r²SCAN+rVV10 predicts that rhombohedral Eu₃GeS₄Br₂ (R3, No. 146) has a net magnetization of 2.1 μ_B/atom.
r2SCAN predicts that tetragonal EuMnSbH (P4/nmm, No. 129) has a net magnetization of 0.0 μ_B/atom.
r²SCAN+rVV10 predicts that monoclinic IrSbAs (P2₁/c, No. 14) has a net magnetization of 0.0 μ_B/atom.
r2SCAN predicts that hexagonal KLuS₂ (P6₃/mmc, No. 194) has a net magnetization of 0.0 μ_B/atom.
r2SCAN predicts that tetragonal Zr₄NbSiB₂ (I4/mcm, No. 140) has a net magnetization of 0.1 μ_B/atom.
r²SCAN+U gives CeCu3Ir4O12 (Im-3) (remark: the magnetic order is undecided) a net magnetization of 0.0 μ_B/atom.
r2SCAN gives V4C2N (Pnma) (remark: the magnetic order is undecided) a net magnetization of 0.0 μ_B/atom.
PBE gives orthorhombic CsAuO₂ (Cmcm, No. 63) a net magnetization of 0.0 μ_B/atom.
r²SCAN+rVV10 gives tetragonal Sr₂Mn₄SbP₃ (P4mm, No. 99) a net magnetization of 0.0 μ_B/atom.
r²SCAN+U+rVV10 gives orthorhombic MnOCl₂ (Immm, No. 71) a net magnetization of 0.0 μ_B/atom.
rev-vdW-DF2 predicts that cubic SnH₄ (Fd3̄m, No. 227) has a net magnetization of 0.0 μ_B/atom.
r2SCAN gives orthorhombic Li₂MnBr₄ (Cmmm, No. 65) a net magnetization of 0.0 μ_B/atom.